Calculated properties

Q: What does rev-vdW-DF2 give for an ordered monolayer of the phosphonic acid C11H23O3P (R-PO(OH)2 → RPO3H* + ½ H2, R = undec-10-enyl) on bare (111)-oriented copper surface (remark: this kind of calculation missed its lab check)?
A: The grafting density giving the lowest per-molecule energy (of 3.64, 4.55 and 5.21) is 4.55 molecules/nm².

Task: estimate the BEEF-vdW on rev-vdW-DF2 geometries result for an ordered monolayer of the thiol C8H18S (R-SH → RS* + H*, R = octyl, H* on a surface anion) on bare (0001) surface of α-Al$_{2}$O$_{3}$ (remark: this kind of calculation missed its lab check).
Answer: grafting density giving the lowest per-molecule energy (of 2.56, 3.41 and 5.11) 2.56 molecules/nm²

Task: estimate the r²SCAN+rVV10 on rev-vdW-DF2 geometries result for an ordered monolayer of the thiol C2H6S (R-SH → RS* + H*, R = ethyl, H* on a surface anion) on clean monoclinic HfO$_{2}$(001) (remark: this kind of calculation missed its lab check).
Answer: energetically most favourable coverage on a per-molecule basis, of 2.53 and 3.79 2.53 molecules/nm²